Co substituting for Fe in FeNi5P [P4/mmm] (1 in 4) was studied in DFT-PBEsol, where its energy of substitution equals 0.51 eV.
Substitutional Al on the Zn site (Al_Zn) (site 2 of 3) in CaMg2Zn9 [C2/m, no. 12] (1/27 substitution) was studied in DFT-PBEsol, where its energy of substitution equals 0.23 eV.
Substitutional Ge on the Ti site (Ge_Ti) in α2-trititanium aluminide (1/18 substitution) was studied in MS-B86bl (remark: doubtful: it includes the strain energy of another functional's geometry), where its energy of substitution equals -0.57 eV.
Within PET-MAD-S 1.6 (machine-learned potential), Pt substituting for Si in Ta2Si [I4/mcm] (1 in 8) is found to have an energy of substitution of 0.60 eV.
Substitutional Br on the Te site (Br_Te) in silver indium ditelluride (AgInTe2) [I-42d, no. 122] (1/16 substitution) was studied in DFT-HSE06 (remark: doubtful: it includes the strain energy of another functional's geometry), where its energy of substitution equals 0.65 eV.
Substitutional W on the Ta site (W_Ta) (site 2 of 2) in Ti3Ta2NbRu6 [P4mm, no. 99] (1/4 substitution) was studied in DFT (LDA) (remark: doubtful: it includes the strain energy of another functional's geometry), where its energy of substitution equals 1.14 eV.
Substitutional Se on the Te site (Se_Te) in NbTeBr3 [P2/c, no. 13] (1/8 substitution) was studied in HSE06+D3(BJ), where its energy of substitution equals -0.42 eV.
Within DFT-HSE06, substitutional Br on the Te site (Br_Te) (site 2 of 2) in scandium monotelluride (ScTe) [P63/mmc, no. 194] (1/16 substitution) is found to have an energy of substitution of 1.06 eV.
Within r²SCAN-L, substitutional Ag on the Pt site (Ag_Pt) in ZrTi2PtSi4 [Pm, no. 6] (1/4 substitution) (remark: doubtful: it includes the strain energy of another functional's geometry) is found to have an energy of substitution of 1.16 eV.
Within PET-OMat-S (machine-learned potential), substitutional Al on the Si site (Al_Si) in Ba2Ga3Si [P-6m2, no. 187] (1/4 substitution) is found to have an energy of substitution of 0.12 eV.
Within PET-OMat-S (machine-learned potential), substitutional Pb on the Y site (Pb_Y) in M'-yttrium orthotantalate [P2/c, no. 13] (1/4 substitution) is found to have an energy of substitution of 7.55 eV.
Sb substituting for Se in Pb2SnS2Se [P-3m1] (1 in 4) was studied in DFT-HSE06 (remark: doubtful: it includes the strain energy of another functional's geometry), where its energy of substitution equals 2.02 eV.